{"compound": "HgSbP(11-20) surface", "space_group": "P3m1", "system": "d_slab = 3.8 Å", "method": "DFT (PBEsol)", "surface energy [J/m²]": 0.29}
{"compound": "Hf5ZrN6", "space_group": "R32", "system": "neutral N self-interstitial (N_{i}), 48-atom supercell", "method": "r2SCAN+SOC", "density of states within about 0.4 eV of the Fermi level [states/eV per atom]": 0.227}
{"compound": "RaCa2Sb2", "space_group": "P-3m1", "system": "(11-20) surface, 10.3 Å film", "method": "N12", "electron affinity [eV]": 2.30}
{"compound": "SrCaCuGe2Si", "space_group": "Fmmm", "method": "DFT (PBEsol)", "density of states within about 0.4 eV of the Fermi level [states/eV per atom]": 0.258}
{"compound": "Y5PtAu4(110) surface", "space_group": "P4/mmm", "system": "d_slab = 5.0 Å", "method": "vdW-DF3-opt2", "remark": "doubtful: it includes the strain energy of another functional's geometry", "surface energy [J/m²]": 1.16}
{"compound": "Zn2OSe", "space_group": "I-42d", "method": "DFT (PBEsol)", "remark": "without LO-TO splitting", "top optical phonon [cm⁻¹]": 452}
{"compound": "Ge3Se4", "space_group": "C2/m", "system": "(110) surface, 3.6 Å film", "method": "DFT (PBEsol)", "surface energy [J/m²]": 0.33}
{"compound": "V7Rh", "space_group": "Im-3m", "system": "substitutional Pt on the Rh site (Pt_{Rh}), on 1 of 4 sublattice sites", "method": "HSEsol", "density of states within about 0.4 eV of the Fermi level [states/eV per atom]": 0.847}
{"compound": "Fe3Ir8(100) surface", "space_group": "C2/m", "system": "d_slab = 4.1 Å", "method": "DFT (r2SCAN)", "remark": "doubtful", "work function [eV]": 5.11}
{"compound": "CsCl-type FeSi", "system": "substitutional Re on the Fe site (ReFe), on 1 of 16 sublattice sites", "method": "r2SCAN+rVV10", "substitution energy [eV]": 0.83}
{"compound": "CoNiZn2", "space_group": "Fm-3m", "system": "substitutional Li on the Ni site (LiNi), on 1 of 8 sublattice sites", "method": "MACE-MPA-0 (machine-learned potential)", "substitution energy [eV]": 0.08}
{"compound": "Ba3WO5Cl2", "space_group": "P21/m", "system": "neutral Cu interstitial, 44-atom cell", "method": "hybrid DFT (HSE06)", "theoretical widest gap near the Fermi level [eV]": 3.455, "theoretical gap between filled and empty levels [eV]": 1.499, "net spin moment of the cell [μB]": 1, "largest spin moment on one atom [μB]": 0.407}
{"compound": "SbSe2", "system": "2D sheet", "method": "DFT (r2SCAN)", "lattice constant a [Å]": 3.861, "height between the outermost atoms [Å]": 3.304}
{"compound": "Ca3FeN3", "space_group": "P63/m", "system": "neutral Fe vacancy (VFe), 28-atom supercell", "method": "DFT (r2SCAN)", "largest spin moment on one atom [μB]": 1.818}
{"compound": "TaNbO5", "space_group": "C2/m", "system": "Zr substituting for Nb, 1 in 4", "method": "DFT (r2SCAN)", "theoretical widest gap near the Fermi level [eV]": 2.462, "theoretical gap between filled and empty levels [eV]": 0.000}
{"compound": "Au2Ag3", "space_group": "C2/m", "system": "neutral Au vacancy (VAu), 30-atom supercell, Ag-rich conditions", "method": "hybrid DFT (HSE06)", "remark": "doubtful: it includes the strain energy of another functional's geometry", "defect formation energy [eV]": 0.73}
{"compound": "Sc2Ag2SnS6", "space_group": "C2/m", "system": "neutral Ag-on-Sc antisite defect (AgSc), 33-atom supercell", "method": "DFT (r2SCAN)", "mean outward shift of the defect site's first shell of neighbours [Å]": 0.021, "largest shift of a host atom [Å]": 0.247}
{"compound": "SrNiCuSi(11-20) surface", "space_group": "P-6m2", "system": "d_slab = 4.0 Å", "method": "HISS", "work function [eV]": 3.12}
{"compound": "Sc2RuIr(110) surface", "space_group": "Fm-3m", "system": "d_slab = 6.7 Å", "method": "DFT (PBEsol)", "work function [eV]": 4.37}
{"compound": "CoAgCu2(11-20) surface", "space_group": "R3m", "system": "d_slab = 6.5 Å", "method": "PET-OMat-S (machine-learned potential)", "surface energy [J/m²]": 1.27}
{"compound": "SrCaAuN", "space_group": "Cmcm", "method": "DFT (PBEsol)", "energy of formation [eV per atom]": -0.77}
{"compound": "Rh4Co(110) surface", "space_group": "I4/m", "system": "d_slab = 12.5 Å", "method": "SevenNet-0 (machine-learned potential)", "surface energy [J/m²]": 2.06}
{"compound": "ordered PbS0.2Se0.8(100) surface", "space_group": "I4/m", "system": "d_slab = 9.6 Å", "method": "DFT (r2SCAN)", "surface energy [J/m²]": 0.31}
{"compound": "SrCaAg(110) surface", "space_group": "I4mm", "system": "d_slab = 10.7 Å", "method": "DFT (r2SCAN)", "density of states within about 0.2 eV of the Fermi level [states/eV per atom]": 0.879}
{"compound": "K2NaInP2", "space_group": "C2/c", "system": "substitutional C on the P site (CP), on 1 of 8 sublattice sites", "method": "MACE-MPA-0 (machine-learned potential)", "substitution energy [eV]": 4.05}
{"compound": "Ti4N5(100) surface", "space_group": "I4/m", "system": "d_slab = 13.2 Å", "method": "DFT (PBEsol)", "density of states within about 0.2 eV of the Fermi level [states/eV per atom]": 0.209}
{"compound": "Rb3Na6SbAs2O12", "space_group": "I222", "method": "DFT (PBEsol)", "energy of formation [eV per atom]": -1.71}
{"compound": "ordered Hf0.5Zr0.5O2(110) surface", "space_group": "I41/amd", "system": "d_slab = 3.6 Å", "method": "PET-MAD-S 1.6 (machine-learned potential)", "surface energy [J/m²]": 1.12}
{"compound": "Na3HClF", "space_group": "C2/m", "method": "hybrid DFT (HSE06)", "theoretical band gap [eV]": 4.67}
{"compound": "MgGeAs2", "space_group": "I-42d", "system": "Mo substituting for Ge, 1 in 8", "method": "hybrid DFT (HSE06)", "remark": "doubtful: it includes the strain energy of another functional's geometry", "substitution energy [eV]": 1.80}
{"compound": "ordered Ta0.5Nb0.5Mo", "space_group": "Cmm2", "method": "HSE12s+SOC", "density of states within about 0.2 eV of the Fermi level [states/eV per atom]": 0.625, "mean Fermi velocity [10⁵ m/s]": 6.159}
{"compound": "AcBr2I", "space_group": "Cmcm", "system": "(010) surface, 12.2 Å film", "method": "HISS", "theoretical band gap [eV]": 4.36}